First-principles data

formula; symmetry; case; method; result
monoclinic Pt2BaSb2; C2/m, monoclinic; neutral barium vacancy (VBa), 40-atom cell; PBEsol; electronic density of states near the Fermi level (within about 0.4 eV) 0.507 states/eV per atom
tetragonal Si7C5Ge2; I-4m2, tetragonal; -; MN12-L; electronic density of states near the Fermi level (within about 0.4 eV) 0.158 states/eV per atom
hexagonal Sb2Te; -; tin-for-antimony substitution (SnSb) (site 1 of 3), 1 in 24; r²SCAN+D3(BJ); electronic density of states near the Fermi level (within about 0.4 eV) 0.163 states/eV per atom
NbCr2Mn3Ru6; C2/m; -; HSE06; "electronic density of states near the Fermi level (within about 0.4 eV) 0.487 states/eV per atom; spin polarisation of the electronic states near the Fermi level 53.23 %; maximum local spin moment 3.967 μ_B"
tetragonal Zn2AuCaGe; I4mm, tetragonal; neutral antisite germanium on the gold sublattice (GeAu), 25-atom cell; HSE06; electronic density of states near the Fermi level (within about 0.4 eV) 0.257 states/eV per atom
Cu2C3S3; P-1; Ga substituting for C (site 1 of 3), 1 in 12; HSE06; electronic density of states near the Fermi level (within about 0.4 eV) 0.172 states/eV per atom
tetragonal ordered Zr0.875Ti0.125N; P4/mmm, tetragonal; neutral interstitial hydrogen (H(i)), 32-atom cell; HSE06; electronic density of states near the Fermi level (within about 0.4 eV) 0.278 states/eV per atom
tetragonal Cu4ScP2; P42/mnm, tetragonal; neutral scandium vacancy (VSc), 28-atom cell; optPBE-vdW; electronic density of states near the Fermi level (within about 0.4 eV) 0.261 states/eV per atom
orthorhombic WTaS4; Pmmn, orthorhombic; -; LDA; electronic density of states near the Fermi level (within about 0.4 eV) 0.458 states/eV per atom
anti-CdI2-type Ti2O; P-3m1; Au substituting for Ti, 12.5% Au; HSE06; electronic density of states near the Fermi level (within about 0.4 eV) 0.360 states/eV per atom
orthorhombic Rh2Sb; Pnma, orthorhombic; neutral antisite antimony on the rhodium sublattice (SbRh) (site 2 of 2), 24-atom cell; r2SCAN; electronic density of states near the Fermi level (within about 0.4 eV) 0.484 states/eV per atom
LaB2C; R-3m; Y substituting for La (3-fold site), 1 in 6; r²SCAN+D3(BJ)-ATM+SOC; electronic density of states near the Fermi level (within about 0.4 eV) 0.261 states/eV per atom
hexagonal In3PdRh2Mg3; P-62m, hexagonal; silver-for-rhodium substitution (AgRh), 1 in 6; LDA; electronic density of states near the Fermi level (within about 0.4 eV) 0.435 states/eV per atom
tetragonal Al4CuRu; I4/mmm, tetragonal; neutral aluminum vacancy (VAl), 24-atom cell; HSE06; electronic density of states near the Fermi level (within about 0.4 eV) 0.357 states/eV per atom
tetragonal Cu4Ba2GeSb3; P-4m2, tetragonal; -; MGGAC; electronic density of states near the Fermi level (within about 0.4 eV) 0.334 states/eV per atom
cubic Cu5Sc; F-43m, cubic; tantalum-for-scandium substitution (TaSc), 1 in 4; PBEsol; electronic density of states near the Fermi level (within about 0.4 eV) 0.499 states/eV per atom
tetragonal Rh2MnTi3; P4/mmm, tetragonal; tungsten-for-titanium substitution (WTi) (14-fold site), 1 in 12; LDA (VWN); electronic density of states near the Fermi level (within about 0.4 eV) 0.945 states/eV per atom
Co2NiAl5; R-3m; -; SCAN+rVV10; "electronic density of states near the Fermi level (within about 0.4 eV) 0.524 states/eV per atom; spin polarisation of the electronic states near the Fermi level -33.39 %; maximum local spin moment 1.732 μ_B"
hexagonal Al6Pt4Ba; P-6m2, hexagonal; -; r²SCAN+rVV10+SOC; electronic density of states near the Fermi level (within about 0.4 eV) 0.347 states/eV per atom
monoclinic W3Zr3N4; C2, monoclinic; neutral antisite zirconium on the tungsten sublattice (ZrW) (site 2 of 2), 30-atom cell; PBEsol; electronic density of states near the Fermi level (within about 0.4 eV) 0.396 states/eV per atom
orthorhombic AlHf3N; Cmcm, orthorhombic; molybdenum-for-hafnium substitution (MoHf) (14-fold site), 1 in 18; PBEsol; electronic density of states near the Fermi level (within about 0.4 eV) 0.519 states/eV per atom
rhombohedral Rh4NiFe15Ta4; R3m, rhombohedral; -; PBEsol; "electronic density of states near the Fermi level (within about 0.4 eV) 1.085 states/eV per atom; spin polarisation of the electronic states near the Fermi level -3.18 %; maximum local spin moment 1.800 μ_B"
orthorhombic Al4Ir3Ru3Ti2; Imm2, orthorhombic; cobalt-for-iridium substitution (CoIr) (next to 6 Al, 4 Ir, 2 Ru and 2 Ti), 1 in 6; r²SCAN+rVV10; electronic density of states near the Fermi level (within about 0.4 eV) 0.278 states/eV per atom
monoclinic Rh4Ru; C2/m, monoclinic; neutral rhodium vacancy (VRh), 30-atom cell; PBEsol; electronic density of states near the Fermi level (within about 0.4 eV) 1.224 states/eV per atom